K2CAs2 (C2/m) by PET-OMAD-S (machine-learned potential) => mean atomic volume 31 Å^3/atom